First-principles data

Calculations on Heusler ScNi2Al with r2SCAN+rVV10, from the optical spectrum yield a Drude plasma frequency of 5.42 eV.
Calculations on NdRh2Al10 in Cmcm with r2SCAN, from the optical spectrum yield a Drude plasma frequency of 2.74 eV.
With r2SCAN, from the optical spectrum, we obtain for Zr5AlSn2 in I4/mcm a Drude plasma frequency of 2.40 eV.
With r2SCAN, from the optical spectrum, we obtain for Ho5Tl4 in P6_3/mcm a Drude plasma frequency of 2.15 eV.
Calculations on BaCu4O4 in P4/nbm with r2SCAN, from the optical spectrum yield a Drude plasma frequency of 0.86 eV.
Calculations on Ta3In in Pm-3n with r2SCAN, from the optical spectrum yield a Drude plasma frequency of 4.52 eV.
With r2SCAN, from the optical spectrum, we obtain for Ti5CN4 in R-3m a Drude plasma frequency of 6.51 eV.
With r2SCAN, from the optical spectrum, we obtain for Sc2Si in Pnma a Drude plasma frequency of 1.78 eV.